First-principles data

| Crystal | Case | Functional | Work function [eV] |
|---|---|---|---|
| Ir<sub>2</sub>Sc<sub>3</sub>Mg | (110) surface slab, approximately 9 Å thick, indexed in the ordered unit cell, with Pt on the outermost Ir sites | GGA-PBEsol | 3.70 |